Calculated properties

Crystal, Space group, Functional, Result
SrPdSi, P213, DFT-r2SCAN, "lowest plasma frequency of any direction 2.58 eV; highest plasma frequency of any direction 2.58 eV; root-mean-square Fermi velocity 5.50 10⁵ m/s; resistivity times mean free path 41.1 10⁻¹⁶ Ω m²; resistivity times mean free path, along the best axis 41.1 10⁻¹⁶ Ω m²; resistivity times mean free path, along the worst axis 41.1 10⁻¹⁶ Ω m²"
Nb-Cu-Ga compound Nb6Cu4Ga3, "P2_12_12_1, No. 19", DFT-r2SCAN, "lowest plasma frequency of any direction 0.94 eV; highest plasma frequency of any direction 1.62 eV; resistivity times mean free path 41.3 10⁻¹⁶ Ω m²; resistivity times mean free path, along the best axis 28.2 10⁻¹⁶ Ω m²; resistivity times mean free path, along the worst axis 72.0 10⁻¹⁶ Ω m²; root-mean-square Fermi velocity 1.29 10⁵ m/s"
NaReO3 (sodium rhenium oxide), "Pm-3m, No. 221", DFT-PBEsol, "lowest plasma frequency of any direction 6.15 eV; highest plasma frequency of any direction 6.15 eV; root-mean-square Fermi velocity 7.41 10⁵ m/s; resistivity times mean free path 9.6 10⁻¹⁶ Ω m²; resistivity times mean free path, along the best axis 9.6 10⁻¹⁶ Ω m²; resistivity times mean free path, along the worst axis 9.6 10⁻¹⁶ Ω m²"
Sr3Au2Te2, R-3m, DFT-PBE, "lowest plasma frequency of any direction 0.03 eV; highest plasma frequency of any direction 2.39 eV; root-mean-square Fermi velocity 7.78 10⁵ m/s; resistivity times mean free path 107.5 10⁻¹⁶ Ω m²; resistivity times mean free path, along the best axis 71.7 10⁻¹⁶ Ω m²; spin polarisation of the current, negative for the minority spin 0.0 %"
Th-Pd-Ga compound ThPdGa2, "Cmcm, No. 63", DFT-r2SCAN, "lowest plasma frequency of any direction 2.98 eV; highest plasma frequency of any direction 3.19 eV; root-mean-square Fermi velocity 5.40 10⁵ m/s; resistivity times mean free path 29.5 10⁻¹⁶ Ω m²; resistivity times mean free path, along the best axis 28.3 10⁻¹⁶ Ω m²; resistivity times mean free path, along the worst axis 31.3 10⁻¹⁶ Ω m²"
Lu4ReTe2 (lutetium rhenium telluride), "I4/mcm, No. 140", DFT-PBEsol, "lowest plasma frequency of any direction 0.96 eV; highest plasma frequency of any direction 3.77 eV; root-mean-square Fermi velocity 3.62 10⁵ m/s; resistivity times mean free path 34.7 10⁻¹⁶ Ω m²; resistivity times mean free path, along the best axis 13.3 10⁻¹⁶ Ω m²; resistivity times mean free path, along the worst axis 177.0 10⁻¹⁶ Ω m²"
L21 Co2MnAl, -, DFT-r2SCAN, "lowest plasma frequency of any direction 2.20 eV; highest plasma frequency of any direction 2.20 eV; root-mean-square Fermi velocity 2.32 10⁵ m/s; resistivity times mean free path 26.6 10⁻¹⁶ Ω m²; resistivity times mean free path, along the best axis 26.6 10⁻¹⁶ Ω m²; resistivity times mean free path, along the worst axis 26.6 10⁻¹⁶ Ω m²"
Ca-In compound CaIn2, "P6_3/mmc, No. 194", DFT-r2SCAN, "lowest plasma frequency of any direction 1.52 eV; highest plasma frequency of any direction 2.26 eV; root-mean-square Fermi velocity 6.02 10⁵ m/s; resistivity times mean free path 75.4 10⁻¹⁶ Ω m²; resistivity times mean free path, along the best axis 61.8 10⁻¹⁶ Ω m²; resistivity times mean free path, along the worst axis 134.7 10⁻¹⁶ Ω m²"